Simulation summary

Calculations on atomic chlorine adsorbed on the (111) surface of metallic rhodium (space group Fm-3m) (unreconstructed, with the B step (close-packed, with a triangular microfacet), on the vicinal (332) surface with terraces 12.3 Å wide, one Cl per 8.0 Å of step, with Cl at the step, in an fcc hollow, bonded to 2 Rh of the step's edge and 1 Rh of the terrace) with GGA-PBEsol (remark: converged only to about 0.04 eV) yield a work function minus that of the bare surface of 0.01 eV. Calculations on the solute element In at the (111)-oriented free surface of cobalt metal (space group Fm-3m) (unreconstructed, with the B step (close-packed, with a triangular microfacet), on the vicinal (332) surface with terraces 11.3 Å wide, one In per 7.3 Å of step, with In in place of a top-layer Co atom at the step's foot) with GGA-PBEsol (remark: converged only to about 0.04 eV) yield a work function minus that of the bare surface of 0.01 eV.